We ran r²SCAN on tetragonal Sn3CuPt4Sr2 (P-4m2, tetragonal) and found that its position of the reflectivity dip is 560 nm and its minimum reflectance of the dip is 49 %.

We ran r²SCAN on tetragonal Rh3MgSr2As4 (P-4m2, tetragonal) and found that its position of the reflectivity dip is 440 nm and its minimum reflectance of the dip is 20 %.

We ran r²SCAN on hexagonal SnPdNd (P-62m, hexagonal) and found that its position of the reflectivity dip is 510 nm and its minimum reflectance of the dip is 45 %.

When tetragonal CaN2 (I4/mmm, tetragonal) is calculated with r²SCAN, the position of the reflectivity dip is 530 nm and the minimum reflectance of the dip is 45 %.

We ran r²SCAN on Y2CuAs2 (P63/mmc) and found that its position of the reflectivity dip is 400 nm and its minimum reflectance of the dip is 33 %.

We ran r²SCAN on Cr3GeN (P-421m) and found that its position of the reflectivity dip is 420 nm and its minimum reflectance of the dip is 41 %.

When hexagonal InNb2B (P63/mmc, hexagonal) is calculated with r²SCAN, the position of the reflectivity dip is 520 nm and the minimum reflectance of the dip is 44 %.

We ran r²SCAN on cubic RuCrVGe (F-43m, cubic) and found that its position of the reflectivity dip is 400 nm and its minimum reflectance of the dip is 57 %.